Calculated properties

MnFeCo<sub>2</sub>Ni<sub>4</sub> (space group P-4m2), Cu<sub>Mn</sub> center, substituted fraction x = 1/4
functional: r2SCAN+rVV10
ΔE<sub>sub</sub>: 1.06 eV

NiCu<sub>2</sub>Al<sub>2</sub> (010) surface (space group Cm), thickness t = 7.1 Å
functional: vdW-DF3-opt2
work function: 4.65 eV

L12 CrPt<sub>3</sub> (space group Pm-3m), Ir<sub>Pt</sub> center, substituted fraction x = 1/24
functional: SevenNet-l3i5 (machine-learned potential)
ΔE<sub>sub</sub>: 0.26 eV

Fe<sub>5</sub>Co<sub>2</sub>Pt<sub>2</sub>Ni (110) surface (space group P4mm), thickness t = 7.6 Å
functional: GGA-PBEsol
remark: doubtful
spin polarization near the Fermi level: -50.54 %

YbH<sub>2</sub>O<sub>2</sub>Cl (010) surface (space group P2<sub>1</sub>/m), thickness t = 3.5 Å
functional: r²SCAN
surface energy γ: 0.36 J/m^2

NbAu<sub>2</sub> (space group P6/mmm), Re<sub>Au</sub> center, 5.56% Re substitution
functional: GGA-PBEsol
density of states N(E) averaged over approximately E<sub>F</sub> ± 0.4 eV: 0.442 states/eV per atom

BiSb<sub>5</sub>Te<sub>8</sub> (space group Immm)
functional: MVS
density of states N(E) averaged over approximately E<sub>F</sub> ± 0.4 eV: 0.356 states/eV per atom

YSI, ultrathin sheet
functional: GGA-PBEsol
ionization potential: 6.56 eV